Calculated properties

In experiments on SrHfO3 (Pnma), the formation enthalpy is -426.26 kcal/mol (298 K). tetragonal strontium hafnate [I4/mcm] was studied in DFT-PBEsol (remark: doubtful: it includes the strain energy of another functional's geometry), where its energy of formation equals -3.59 eV/atom.